First-principles data

1. ZnMgSi2O6 (P2/m, No. 10), periodic 2/2 multilayer: PBE mean separation ⟨d⟩ between magnesium and its 6 closest neighbors 2.257 Å, mean separation ⟨d⟩ between zinc and its 6 closest neighbors 2.269 Å